DFT results

Calculations on Zn3Ni4Si (P4/mmm, #123) with r2SCAN yield a states at the Fermi level of 0.36 per eV per atom.
With r2SCAN, we obtain for Cu2Al3 (P-3m1) a states at the Fermi level of 0.19 per eV per atom.
Calculations on ZnAu3Ca3 (C2/m, #12) with r2SCAN yield a states at the Fermi level of 0.48 per eV per atom.
With r2SCAN, we obtain for Zn2SrBaSi2 (P-3m1, #164) a states at the Fermi level of 0.21 per eV per atom.
With r2SCAN, we obtain for PtTa14 (P42/mnm, #136) a states at the Fermi level of 0.69 per eV per atom.
Calculations on TiYC2 (P63/mmc, #194) with r2SCAN yield a states at the Fermi level of 0.33 per eV per atom.
Calculations on half-Heusler PtMgSb with r2SCAN yield a states at the Fermi level of 0.40 per eV per atom.
Calculations on Ni6RhZn (P4/mmm) with r2SCAN yield a states at the Fermi level of 0.73 per eV per atom.
With r2SCAN, we obtain for ZnNi3B (Pmma, #51) a states at the Fermi level of 0.40 per eV per atom.
Calculations on InCu2La2 (P4/mbm, #127) with r2SCAN yield a states at the Fermi level of 0.69 per eV per atom.
Calculations on Ti2NbZn2 (P-1) with r2SCAN yield a states at the Fermi level of 0.78 per eV per atom.
With r2SCAN, we obtain for RuBaGe3 (I4mm, #107) a states at the Fermi level of 0.54 per eV per atom.
With r2SCAN, we obtain for ZrInBa2O6 (P4/mmm, #123) a states at the Fermi level of 0.48 per eV per atom.
With r2SCAN, we obtain for Zn6Rh (Fm-3m, #225) a states at the Fermi level of 0.30 per eV per atom.
With r2SCAN, we obtain for Y2In5Sn (Pbam) a states at the Fermi level of 0.34 per eV per atom.
With r2SCAN, we obtain for CaNiPdGa2 (I-4m2) a states at the Fermi level of 0.52 per eV per atom.
With r2SCAN, we obtain for Al2Zn5Ti4 (P2/m, #10) a states at the Fermi level of 0.45 per eV per atom.
With r2SCAN, we obtain for Sc2Zn7 (Cmcm) a states at the Fermi level of 0.32 per eV per atom.
With r2SCAN, we obtain for Al16Rh7Ti6 (Fm-3m, #225) a states at the Fermi level of 0.54 per eV per atom.
Calculations on InAgPtPd (F-43m, #216) with r2SCAN yield a states at the Fermi level of 0.37 per eV per atom.
Calculations on Al4Mn (Cm, #8) with r2SCAN yield a states at the Fermi level of 0.25 per eV per atom.
With r2SCAN, we obtain for CdAg2GeO4 (I-4, #82) a states at the Fermi level of 0.018 per eV per atom.
With r2SCAN, we obtain for La2Si3 (Cmcm, #63) a states at the Fermi level of 0.56 per eV per atom.
With r2SCAN, we obtain for PdBiS (P213, #198) a states at the Fermi level of 0.34 per eV per atom.
With r2SCAN, we obtain for MoFeB2 (Amm2) a states at the Fermi level of 0.40 per eV per atom.
Calculations on Al3ZnAg4Sr2 (P-4m2, #115) with r2SCAN yield a states at the Fermi level of 0.50 per eV per atom.
Calculations on AlSc4Ge7 (I-4m2, #119) with r2SCAN yield a states at the Fermi level of 0.41 per eV per atom.
With r2SCAN, we obtain for In2Mg3La (C2/m, #12) a states at the Fermi level of 0.38 per eV per atom.
With r2SCAN, we obtain for PdPrSb (P63/mmc, #194) a states at the Fermi level of 0.33 per eV per atom.
With r2SCAN, we obtain for AlZn8Pt6 (R-3, #148) a states at the Fermi level of 0.36 per eV per atom.
With r2SCAN, we obtain for YFeBN (P4/nmm) a states at the Fermi level of 0.40 per eV per atom.
With r2SCAN, we obtain for TiNbAuAl (Pmmm) a states at the Fermi level of 0.68 per eV per atom.